DFT results

compound; symmetry; system; functional; remark; S (900 K, doping 1e+18 cm⁻³) [μV/K]; S (900 K, doping 1e+19 cm⁻³) [μV/K]; S (900 K, doping 1e+20 cm⁻³) [μV/K]; S (900 K, doping 1e+21 cm⁻³) [μV/K]
ZrRh3B; Pm-3m; electrons; r2SCAN + spin-orbit coupling; The undoped crystal's own electrons and holes change the coefficient by 10 μV/K or more up to 10²⁰ per cm³ at 300 K, up to 10²⁰ at 600 K and up to 10²⁰ at 900 K, and the second set's often at heavier doping and lower temperature too. Those values, of which some even have their sign reversed, hang on the overlap, and on giving electrons and holes the same relaxation time. r2SCAN can close a real gap. HSE06 gives these bands no gap; 5; 3; -18; -68